At the r2SCAN meta-GGA level, a chlorine atom occupying a selenium lattice site (site 1 of 4) in ordered PtSe1.6Te0.4 (P-1, #2) (on 1 of 16 sublattice sites) (remark: doubtful: it includes the strain energy of another functional's geometry) shows a substitution energy of 0.33 eV. At the DFT (PBEsol) level, an iridium atom occupying a nickel lattice site in Pd6NiCu (P4/mmm, #123) (on 1 of 4 sublattice sites) shows a substitution energy of 0.37 eV. According to r2SCAN meta-GGA, a strontium atom occupying a barium lattice site in BaPd5 (P6/mmm, #191) (on 1 of 6 sublattice sites) has a substitution energy of -0.08 eV. At the DFT (PBEsol) level, a gallium atom occupying a titanium lattice site in CaTi2O4 (Cmcm, #63) (on 1 of 12 sublattice sites) shows a substitution energy of 3.28 eV. At the HSE06 hybrid DFT level, a zinc atom occupying an aluminum lattice site in ZrIn2Al (I4/mmm, #139) (on 1 of 9 sublattice sites) shows a substitution energy of 0.41 eV. According to BEEF-vdW, S substituting for O (next to 2 Al and 2 Mg) in MgAl2O4 (Cmcm) (1 in 40) has a substitution energy of 5.74 eV. At the PET-MAD-S 1.6 (machine-learned potential) level, a hafnium atom occupying a zirconium lattice site in Zr2ZnN (R-3m, #166) (on 1 of 14 sublattice sites) shows a substitution energy of -0.04 eV. According to DFT-LDA, Ge substituting for Sb in Sr2Rh5Sb4 (Fmmm) (1 in 12) (remark: doubtful: it includes the strain energy of another functional's geometry) has a substitution energy of -0.42 eV. According to r2SCAN meta-GGA, Cd substituting for Ga (8-fold site) in Ti4VGa3 (I4/mmm) (1 in 12) has a substitution energy of 1.68 eV. At the PET-MAD-S 1.6 (machine-learned potential) level, an yttrium atom occupying a platinum lattice site in Cu3Au-type TiPt3 (on 1 of 24 sublattice sites) shows a substitution energy of 0.67 eV. At the r2SCAN meta-GGA level, a tungsten atom occupying a molybdenum lattice site in MoRu5 (Amm2, #38) (on 1 of 6 sublattice sites) shows a substitution energy of 0.03 eV. According to r2SCAN+rVV10, a zirconium atom occupying a vanadium lattice site in CV2 (P-3m1, #164) (on 1 of 18 sublattice sites) has a substitution energy of 1.01 eV. According to r2SCAN+rVV10, an antimony atom occupying a silicon lattice site (site 4 of 4) in Co5Ni3Si4 (Pm, #6) (on 1 of 8 sublattice sites) (remark: doubtful: it includes the strain energy of another functional's geometry) has a substitution energy of 2.28 eV. At the DFT (PBEsol) level, a strontium atom occupying a scandium lattice site in AlB2-type ScB2 (on 1 of 8 sublattice sites) shows a substitution energy of 4.78 eV. At the r2SCAN+SOC level, a barium atom occupying a lanthanum lattice site (6-fold site) in La4Ti3O12 (R-3, #148) (on 1 of 12 sublattice sites) (remark: doubtful: it includes the strain energy of another functional's geometry) shows a substitution energy of 4.30 eV. According to HSE06 hybrid DFT, a bismuth atom occupying a lutetium lattice site in M-type LuTaO4 (on 1 of 4 sublattice sites) has a substitution energy of 7.02 eV.